DFT results

Crystal  Symmetry  System  Theory  Remark  Result
FNS3  Pc  -  HSE06+D3  -  calculated minimum vertical band gap 3.189 eV
Cd3Hg2S3Te2  I-4m2  -  Hartree-Fock  -  calculated minimum vertical band gap 6.436 eV
PbSe2Sn  Amm2  +2% uniaxial deformation along [010], cell otherwise fixed  r2SCAN  -  calculated minimum vertical band gap 0.871 eV
GaAl2B2P5  R3m  -  r2SCAN  -  calculated minimum vertical band gap 1.154 eV
AuCs5O2Se  P4/mmm  in the Cs5AuO2Te lattice  HSE06  -  calculated minimum vertical band gap 2.248 eV; median optical transition energy E_med 7.314 eV
CsI3K2  P-3m1  -  evGW@r2SCAN  -  calculated minimum vertical band gap 7.085 eV
PbTe2Zn  R3m  (0001) biaxial strain, ε = -1%  HSE06+D3  -  calculated minimum vertical band gap 1.311 eV; total energy per atom referenced to zero strain 1.566 meV/atom; mean in-plane stress (negative in compression) -0.691 GPa
AlGaN4Sc2  I-4  +1.5% [110] uniaxial strain  DSH  -  calculated minimum vertical band gap 4.863 eV
CaCl3In  R3m  -  GW (G0W0 from r2SCAN)  -  calculated minimum vertical band gap 6.119 eV
P4S3Te3  Cm  in the As4Te3S3 lattice  HSE06+D3(BJ)  doubtful: a control may not isolate what it is meant to, or may not be quite as described  calculated minimum vertical band gap 1.109 eV
Ga3Mg3O14SbSi2  P321  -  M06-2X  -  calculated minimum vertical band gap 8.445 eV
BGaP2  P3m1  (11-20) biaxial strain, ε = -0.8%  M08-HX  -  calculated minimum vertical band gap 3.556 eV